DFT-PBEsol predicts that the (110) face of Hf-V-Ru compound Hf$_5$VRu$_4$ in P4/mmm, #123 (6.8 Å thick film) (remark: doubtful) has a magnetization M of 0.1 μB per atom.

DFT-r2SCAN predicts that the (001) surface of Mn5Co6Si in Immm (11.9 Å film) has a magnetization M of 2.0 μB per atom.

HSEsol predicts that InSnCrF$_6$ (indium tin chromium fluoride) in P3, #143 has a magnetization M of 0.3 μB per atom.

rVV10 gives a sheet of V2Sn2S3Se5 in Cm (2 layers) a magnetization M of 0.1 μB per atom.

LDA+U+SOC predicts that SmCo2B2 in I4/mmm has a magnetization M of 1.0 μB per atom.

PBEsol+U predicts that the (11-20) face of GdB$_2$ (gadolinium boride) in P6/mmm, #191 (8.2 Å thick film) has a magnetization M of 2.4 μB per atom.

DFT-HSE06 gives the Ni-Sn compound Ni$_5$Sn in Cmmm, #65 (remark: doubtful) a magnetization M of 0.6 μB per atom.

DFT-HSE06 predicts that PtIrBaS$_2$O$_4$ in C2, #5 has a magnetization M of 0.3 μB per atom.

TM gives SrFe$_2$Se$_4$ (strontium iron selenide) in I4/m, #87 a magnetization M of 0.9 μB per atom.

HISS predicts that the (11-20) face of Co-Zn compound Co$_3$Zn in R-3m, #166 (6.3 Å thick film) (remark: doubtful: the run may have ended in a false, metastable or unconverged electronic or spin state) has a magnetization M of 1.4 μB per atom.

PBEsol+D3(BJ)-ATM predicts that the (100) U$_2$SbN$_2$ surface in I4/mmm, #139 (3.8 Å thick film) has a magnetization M of 0.6 μB per atom.

HISS gives the Cr-Au-Ag compound CrAu$_8$Ag$_2$ in P-1, #2 (remark: not the ground state) a magnetization M of 0.4 μB per atom.

DFT-r2SCAN predicts that a thin (110)-oriented layer of Ir-Co compound Ir$_2$Co (around 9 Å thick, {100} surface in the parent cubic setting, substitutional Fe on the outermost Co sites) has a magnetization M of 0.8 μB per atom.

GAM gives the (100) face of TlCuBiCl$_6$ (thallium copper bismuth chloride) in C2, #5 (10.4 Å thick film) a magnetization M of 0.1 μB per atom.

DFT-PBEsol gives the (11-20) face of Co-Cu compound Co$_3$Cu in R-3m, #166 (6.1 Å thick film) a magnetization M of 1.3 μB per atom.

HSE12s predicts that the Ce-Ag-Pb compound CeAgPb in P6$_3$mc, #186 has a magnetization M of 0.3 μB per atom.

DFT-PBEsol gives a thin (0001)-oriented layer of Pt-Ag compound Pt$_3$Ag$_2$ (thickness ≈ 12 Å, Ni substituted for the outermost Pt) a magnetization M of 0.2 μB per atom.

HISS predicts that the (100) face of Rb$_2$MnHgCl$_6$ (rubidium manganese mercury chloride) in Fm-3m, #225 (14.4 Å thick film) (remark: not the ground state) has a magnetization M of 0.5 μB per atom.

r2SCAN+rVV10 gives the (11-20) face of InCdTiCl$_6$ (indium cadmium titanium chloride) in P312, #149 (13.2 Å thick film) a magnetization M of 0.1 μB per atom.

WC predicts that the Co-Ag-Al compound Co$_2$AgAl$_4$ in R3m, #160 has a magnetization M of 0.2 μB per atom.

HISS gives the (11-20) surface plane of Mn2AuN in R-3m, No. 166 (t_film = 8.6 Å) a magnetization M of 1.9 μB per atom.

DFT-HSE06 gives the (010) Sr2PbO4-type Mn$_2$GeO$_4$ surface (9.3 Å thick film) (remark: not the ground state) a magnetization M of 1.4 μB per atom.

DFT-HSE06 gives CsMnInCl$_6$ (cesium manganese indium chloride) in P312, #149 a magnetization M of 0.6 μB per atom.

DFT-PBEsol predicts that the (10-10) surface of RuCoCu in P-3m1 (6.7 Å film) has a magnetization M of 0.6 μB per atom.

HISS predicts that the (100) surface of CuMnBiSe3 in P21/m (15.1 Å film) (remark: not the ground state) has a magnetization M of 0.8 μB per atom.

DFT (LDA) predicts that the (010) surface of TiMn2Pt3 in Cmmm (5.9 Å film) (remark: not the ground state) has a magnetization M of 1.3 μB per atom.

HSE03 predicts that the (10-10) face of Fe-Co compound Fe$_7$Co$_2$ in P-3m1, #164 (10.3 Å thick film) has a magnetization M of 2.6 μB per atom.

r2SCAN+SOC gives CeCoSb$_2$ (cerium cobalt antimonide) in P4/nmm, #129 (remark: doubtful) a magnetization M of 0.2 μB per atom.

DFT (LDA) gives Fe$_6$AlGaB (iron aluminum gallium boride) in P-6, #174 a magnetization M of 1.3 μB per atom.

DFT-HSE06 gives the (010) surface of GdSeO3Cl in Pnma (3.5 Å film) a magnetization M of 1.2 μB per atom.

HSE03 gives the (110) face of Pd-Ni compound PdNi$_4$ in I4/m, #87 (8.0 Å thick film) (remark: doubtful: the run may have ended in a false, metastable or unconverged electronic or spin state) a magnetization M of 0.8 μB per atom.

r2SCAN+rVV10 gives the (100) face of SrCuNiF$_6$ (strontium copper nickel fluoride) in C2, #5 (10.8 Å thick film) a magnetization M of 0.3 μB per atom.